Computed values

formula & symmetry & functional & result \\
\hline
CuPO₄ & C2/c & r2SCAN shifted to the HSE06 gap & long-wavelength refractive index 2.18; ε_inf 4.75; 589 nm refractive index 2.48; long-wavelength Δn 0.264; birefringence Δn at 589 nm 0.264; energy at which direct absorption first reaches 1 per micrometre 2.49 eV \\
YSeF & P-6m2 & r2SCAN shifted to the HSE06 gap & long-wavelength refractive index 2.40; ε_inf 5.75; 589 nm refractive index 2.56; long-wavelength Δn 0.085; birefringence Δn at 589 nm 0.053; energy at which direct absorption first reaches 1 per micrometre 2.35 eV \\
tetragonal double perovskite strontium zinc tungstate & - & r2SCAN shifted to the HSE06 gap & long-wavelength refractive index 2.09; ε_inf 4.36; 589 nm refractive index 2.14; long-wavelength Δn 0.005; birefringence Δn at 589 nm 0.003; Abbe number Vd 27 \\
K₃Sr₂PaTe₆ & C2/m & r2SCAN+rVV10 shifted to the HSE06 gap & long-wavelength refractive index 2.33; ε_inf 5.41; 589 nm refractive index 2.60; long-wavelength Δn 0.081; birefringence Δn at 589 nm 0.144; energy at which direct absorption first reaches 1 per micrometre 2.55 eV \\
Ag₃VO₄ (silver orthovanadate) & I4̄2m & r2SCAN shifted to the HSE06 gap & long-wavelength refractive index 2.17; ε_inf 4.71; 589 nm refractive index 2.28; long-wavelength Δn 0.018; birefringence Δn at 589 nm 0.037; energy at which direct absorption first reaches 1 per micrometre 3.00 eV \\
He (helium) & Fm3̄m & r2SCAN+rVV10 shifted to the HSE06 gap & long-wavelength refractive index 1.02; ε_inf 1.04; 589 nm refractive index 1.02; Abbe number Vd 210; energy at which direct absorption first reaches 1 per micrometre 17.65 eV; calculated absorption onset relative to the band gap 0.34 eV \\
SrRuO₄ & I4₁/a & r2SCAN shifted to the HSE06 gap & long-wavelength refractive index 2.17; ε_inf 4.69; 589 nm refractive index 2.33; long-wavelength Δn 0.066; birefringence Δn at 589 nm 0.102; energy at which direct absorption first reaches 1 per micrometre 2.46 eV \\
BaH₂TeO₂F₄ & Pmn2₁ & r2SCAN shifted to the HSE06 gap & long-wavelength refractive index 1.66; ε_inf 2.75; 589 nm refractive index 1.68; long-wavelength Δn 0.076; birefringence Δn at 589 nm 0.083; Abbe number Vd 45 \\
Ca₂BiSbO₆ & R3̄ & r2SCAN shifted to the HSE06 gap+SOC & long-wavelength refractive index 2.12; ε_inf 4.48; 589 nm refractive index 2.20; long-wavelength Δn 0.091; birefringence Δn at 589 nm 0.102; Abbe number Vd 16 \\
InRuSbO₆ & P4₂nm & r2SCAN shifted to the HSE06 gap & long-wavelength refractive index 2.26; ε_inf 5.12; 589 nm refractive index 2.38; long-wavelength Δn 0.178; birefringence Δn at 589 nm 0.213; energy at which direct absorption first reaches 1 per micrometre 2.53 eV \\
LaYGeCl₂ & P3m1 & r2SCAN+rVV10 shifted to the HSE06 gap & long-wavelength refractive index 3.23; ε_inf 10.5; 589 nm refractive index 2.33; long-wavelength Δn 0.765; birefringence Δn at 589 nm 1.282; energy at which direct absorption first reaches 1 per micrometre 0.96 eV \\
TlIrP₂S₇ & C2 & r2SCAN shifted to the HSE06 gap & long-wavelength refractive index 2.48; ε_inf 6.16; 589 nm refractive index 2.65; long-wavelength Δn 0.259; birefringence Δn at 589 nm 0.333; Abbe number Vd 10 \\
Tl₂H₂Te & R3̄m & r2SCAN shifted to the HSE06 gap+SOC & long-wavelength refractive index 3.45; ε_inf 11.9; 589 nm refractive index 3.74; long-wavelength Δn 0.027; birefringence Δn at 589 nm 0.362; energy at which direct absorption first reaches 1 per micrometre 1.19 eV \\
KLiInAs₂ & C2/m & r2SCAN+rVV10 shifted to the HSE06 gap & long-wavelength refractive index 3.30; ε_inf 10.9; 589 nm refractive index 3.39; long-wavelength Δn 0.585; birefringence Δn at 589 nm 1.128; energy at which direct absorption first reaches 1 per micrometre 0.68 eV \\
HgNp₂Cl₆ & C2/m & r2SCAN+rVV10 shifted to the HSE06 gap & long-wavelength refractive index 1.83; ε_inf 3.35; 589 nm refractive index 1.87; long-wavelength Δn 0.050; birefringence Δn at 589 nm 0.053; Abbe number Vd 26 \\
Cu₂CdSnSe₂S₂ & Fmm2 & r2SCAN shifted to the HSE06 gap & long-wavelength refractive index 3.02; ε_inf 9.12; 589 nm refractive index 3.30; long-wavelength Δn 0.210; birefringence Δn at 589 nm 0.320; energy at which direct absorption first reaches 1 per micrometre 0.89 eV \\
FePdBr₆ & C2/m & r2SCAN+U+rVV10 shifted to the HSE06 gap & long-wavelength refractive index 3.06; ε_inf 9.36; 589 nm refractive index 3.31; long-wavelength Δn 0.988; birefringence Δn at 589 nm 0.721; energy at which direct absorption first reaches 1 per micrometre 1.22 eV \\
Ca₃PbBr₆Cl₂ & C2/m & r2SCAN+rVV10 shifted to the HSE06 gap & long-wavelength refractive index 1.88; ε_inf 3.54; 589 nm refractive index 1.93; long-wavelength Δn 0.040; birefringence Δn at 589 nm 0.044; Abbe number Vd 24 \\
Bi2Ti4O11 & C2/m & r2SCAN shifted to the HSE06 gap & long-wavelength refractive index 2.36; ε_inf 5.56; 589 nm refractive index 2.45; long-wavelength Δn 0.112; birefringence Δn at 589 nm 0.132; Abbe number Vd 20 \\
Pb₂O(OH)I & C2/m & r2SCAN+rVV10 shifted to the HSE06 gap & long-wavelength refractive index 2.15; ε_inf 4.60; 589 nm refractive index 2.26; long-wavelength Δn 0.261; birefringence Δn at 589 nm 0.327; Abbe number Vd 13 \\
BaAg₂Te₂Se₆ & P1̄ & r2SCAN+rVV10 shifted to the HSE06 gap & long-wavelength refractive index 4.04; ε_inf 16.3; 589 nm refractive index 4.79; long-wavelength Δn 0.917; birefringence Δn at 589 nm 0.533; energy at which direct absorption first reaches 1 per micrometre 1.51 eV \\
Na2Mn2(C2O4)(SO3)2·2H2O & C2/c & r2SCAN+U+rVV10 shifted to the HSE06 gap & long-wavelength refractive index 1.63; ε_inf 2.66; 589 nm refractive index 1.65; long-wavelength Δn 0.084; birefringence Δn at 589 nm 0.091; Abbe number Vd 46 \\
C7H7ClCuNO2 & P21/c & r2SCAN+rVV10 shifted to the HSE06 gap & long-wavelength refractive index 1.83; ε_inf 3.36; 589 nm refractive index 1.91; long-wavelength Δn 0.371; birefringence Δn at 589 nm 0.435; energy at which direct absorption first reaches 1 per micrometre 2.63 eV \\
Cs₃KPo₂O₆ & P3̄m1 & r2SCAN+rVV10 shifted to the HSE06 gap & long-wavelength refractive index 1.81; ε_inf 3.27; 589 nm refractive index 1.85; long-wavelength Δn 0.075; birefringence Δn at 589 nm 0.087; Abbe number Vd 26 \\
TaPNCl₇ & P2₁/c & r2SCAN+rVV10 shifted to the HSE06 gap & long-wavelength refractive index 1.89; ε_inf 3.59; 589 nm refractive index 1.95; long-wavelength Δn 0.022; birefringence Δn at 589 nm 0.027; Abbe number Vd 22 \\
Na₂ZrGeSe₄ & P2/m & r2SCAN shifted to the HSE06 gap & long-wavelength refractive index 3.09; ε_inf 9.54; 589 nm refractive index 4.38; long-wavelength Δn 0.810; birefringence Δn at 589 nm 2.935; energy at which direct absorption first reaches 1 per micrometre 1.57 eV \\
Sr₂SeS & P4/nmm & r2SCAN+rVV10 shifted to the HSE06 gap & long-wavelength refractive index 2.13; ε_inf 4.53; 589 nm refractive index 2.22; long-wavelength Δn 0.001; birefringence Δn at 589 nm 0.002; Abbe number Vd 16 \\
Na₃POSe₃ & Cmc2₁ & r2SCAN shifted to the HSE06 gap & long-wavelength refractive index 2.03; ε_inf 4.14; 589 nm refractive index 2.13; long-wavelength Δn 0.212; birefringence Δn at 589 nm 0.263; Abbe number Vd 14 \\
Hf₃SiO₈ & I4̄2m & r2SCAN shifted to the HSE06 gap & long-wavelength refractive index 2.01; ε_inf 4.05; 589 nm refractive index 2.04; long-wavelength Δn 0.051; birefringence Δn at 589 nm 0.055; Abbe number Vd 55 \\
SrLaNiRuO6 & Pc & r2SCAN+U shifted to the HSE06 gap & long-wavelength refractive index 2.38; ε_inf 5.68; 589 nm refractive index 2.55; long-wavelength Δn 0.025; birefringence Δn at 589 nm 0.045; energy at which direct absorption first reaches 1 per micrometre 2.71 eV \\
CsVF3 & Pm-3m & r2SCAN+U shifted to the HSE06 gap & long-wavelength refractive index 1.60; ε_inf 2.56; 589 nm refractive index 1.61; Abbe number Vd 74; energy at which direct absorption first reaches 1 per micrometre 5.14 eV; calculated absorption onset relative to the band gap 0.23 eV \\
C₁₄H₂₁NO₂S & P1 & r2SCAN+rVV10 shifted to the HSE06 gap & long-wavelength refractive index 1.66; ε_inf 2.77; 589 nm refractive index 1.69; long-wavelength Δn 0.157; birefringence Δn at 589 nm 0.180; Abbe number Vd 35 \\